* substitutional N on the O site in amorphous Ga-Zn-O (Ga:Zn = 5:1), O site, first coordination shell in the undefected structure: 2 Ga (1.81, 1.92 Å) + 1 Zn (2.02 Å): HISS (remark: a learned potential made the glass; not checked against measurements, and a related check on crystals missed; one site in one model) O vacancy filling energy relative to ½N₂ (q = 0 empty, q = -1 filled, E_F at the CBM, negative if exothermic) -0.92 eV, O vacancy filling energy relative to ½N₂ (q = +2 empty, q = -1 filled, E_F at the CBM, negative if exothermic) -3.14 eV
* F_O in low-density a-InGaZnO₄ (5.53 g/cm³), where the host O had one 1.85 Å bond to Ga and two bonds to Zn of 1.87 and 1.97 Å: HSE06 (remark: a learned potential made the glass; not checked against measurements; one site in one model; may include the glass's own relaxation) O vacancy filling energy relative to ½F₂ (q = +2 empty, q = +1 filled, E_F at the CBM, negative if exothermic) -4.32 eV
* substitutional chlorine impurity (Cl_O) in amorphous In-Ga-Zn-O of composition In:Ga:Zn = 10:1:1, O site, first coordination shell in the undefected structure: 2 Ga (1.86, 1.87 Å) + 1 Zn (1.97 Å): HSE06 (relaxed in HSE06) (remark: a learned potential made the glass; not checked against measurements; one site in one model) O vacancy filling energy relative to ½Cl₂ (q = 0 empty, q = +1 filled, E_F at the CBM, negative if exothermic) -3.22 eV, O vacancy filling energy relative to ½Cl₂ (q = +2 empty, q = +1 filled, E_F at the CBM, negative if exothermic) -1.41 eV